Simulation summary

At the LDA level, a neutral C interstitial in TiWAlC in P-3m1 (32-atom supercell, elemental reference states) shows a defect formation enthalpy ΔHf of 1.2 eV.
At the PBEsol level, a neutral O vacancy (site 2 of 3) in MgZn2O3 in P21 (24-atom cell, from the pure elements) shows a defect formation enthalpy ΔHf of 4.8 eV.
At the PBE level, a neutral Sr vacancy in Sr2HfSnO6 in I4/m (30-atom supercell, elemental reference states) (remark: doubtful: it includes the strain energy of another functional's geometry) shows a defect formation enthalpy ΔHf of 8.7 eV.
According to LDA, a neutral Ni vacancy in B2 NiGa in Pm-3m (Ga-rich case, periodic cell with 32 atoms) (remark: doubtful: it includes the strain energy of another functional's geometry) has a defect formation enthalpy ΔHf of 0.0 eV.
According to PBEsol, a neutral Cu vacancy in CuAlCl4 in P-42c (24-atom cell, from the pure elements) has a defect formation enthalpy ΔHf of 0.5 eV.
At the r2SCAN level, a neutral N vacancy (site 1 of 2) in Hf4CN3 in I4/mmm (32-atom cell, from the pure elements) shows a defect formation enthalpy ΔHf of 4.2 eV.
According to MACE-MPA-0 (machine-learned potential), a neutral P interstitial in Al4PAs3 in Amm2 (64-atom cell, from the pure elements) has a defect formation enthalpy ΔHf of 2.3 eV.
At the PET-MAD-S 1.6+D3(BJ) (machine-learned potential) level, a neutral Sb-on-Te antisite (site 2 of 5) in Sb4STe5 in P1 (30-atom cell, from the pure elements) shows a defect formation enthalpy ΔHf of 0.7 eV.
At the r2SCAN level, a neutral C interstitial in W2C (tungsten semicarbide) in Pbcn (W-rich case, periodic cell with 24 atoms) (remark: doubtful: it includes the strain energy of another functional's geometry) shows a defect formation enthalpy ΔHf of 1.9 eV.
At the PBEsol level, neutral antisite B on the As sublattice in BAs (boron arsenide) in I-4m2 ((001) biaxial strain ε = -0.8%, 32-atom cell, B-rich limit) (remark: doubtful: it includes the strain energy of another functional's geometry) shows a defect formation enthalpy ΔHf of 2.5 eV.
At the rev-vdW-DF2 level, neutral interstitial H in ordered WSe1.5Te0.5 in P3m1 (24-atom supercell, elemental reference states) shows a defect formation enthalpy ΔHf of 1.1 eV.
At the PBEsol+D3(BJ) level, a neutral Bi-on-Ag antisite in AgBiS2 in R-3m (28-atom cell, from the pure elements) (remark: doubtful: it includes the strain energy of another functional's geometry) shows a defect formation enthalpy ΔHf of 0.5 eV.
At the revPBE level, a neutral O vacancy (next to 1 Nb and 2 V) in NbVO5 in P1 (28-atom cell, from the pure elements) (remark: doubtful: it includes the strain energy of another functional's geometry) shows a defect formation enthalpy ΔHf of 2.2 eV.
According to MS2, a neutral O vacancy (next to 1 Pd) in Sr2PdO3 in Immm (under +3.6% of biaxial strain in the (001) plane, 30-atom cell, from the pure elements) (remark: doubtful: it includes the strain energy of another functional's geometry) has a defect formation enthalpy ΔHf of 4.2 eV.
According to optB88-vdW, neutral antisite Ge on the Si sublattice in ordered Si0.5Ge0.5 in C2/c (Si-rich case, periodic cell with 64 atoms) (remark: doubtful: it includes the strain energy of another functional's geometry) has a defect formation enthalpy ΔHf of 0.0 eV.
At the r2SCAN level, neutral antisite Sb on the Ni sublattice in La2NiZnSb4 in P-4m2 (32-atom supercell, elemental reference states) (remark: doubtful: it includes the strain energy of another functional's geometry) shows a defect formation enthalpy ΔHf of 2.5 eV.
At the PBEsol level, a neutral Hg vacancy (site 1 of 3) in Cd3Hg3S2Se4 in P3m1 (36-atom cell, from the pure elements) shows a defect formation enthalpy ΔHf of 2.5 eV.
At the r2SCAN level, a neutral Sn vacancy (site 1 of 2) in Sn2GeSiO8 in Cmm2 (24-atom supercell, elemental reference states) (remark: doubtful: it includes the strain energy of another functional's geometry) shows a defect formation enthalpy ΔHf of 11.4 eV.
According to rSCAN, neutral antisite Ti on the Hf sublattice in ordered Hf0.5Ti0.5C in R-3m (28-atom supercell, elemental reference states) (remark: doubtful: it includes the strain energy of another functional's geometry) has a defect formation enthalpy ΔHf of 0.4 eV.
At the PBE level, a neutral Au vacancy in Au (gold) (27-atom supercell, elemental reference states) (remark: doubtful: it includes the strain energy of another functional's geometry) shows a defect formation enthalpy ΔHf of 0.5 eV. As measured, Au (Fm-3m) has a vacancy formation energy of 0.97 eV (mean of at least ten determinations).
At the LDA level, a neutral Te vacancy (3-fold site) in SnSb2Te4 in R-3m (28-atom supercell, elemental reference states) (remark: doubtful: it includes the strain energy of another functional's geometry) shows a defect formation enthalpy ΔHf of 1.7 eV.
According to PBE, a neutral Te-on-W antisite in WMoSe2Te2 in P-6m2 (24-atom cell, from the pure elements) (remark: doubtful: it includes the strain energy of another functional's geometry) has a defect formation enthalpy ΔHf of 4.4 eV.
At the PBE level, a neutral Se vacancy (site 2 of 3) in a sheet of ZrSSe (24-atom supercell, elemental reference states) (remark: doubtful) shows a defect formation enthalpy ΔHf of 2.5 eV.
According to PBE, neutral antisite Nb on the Mo sublattice in NbMo in Cmmm ((100) biaxial strain ε = -1.5%, 32-atom cell, Nb-rich limit) (remark: doubtful: it includes the strain energy of another functional's geometry) has a defect formation enthalpy ΔHf of 0.2 eV.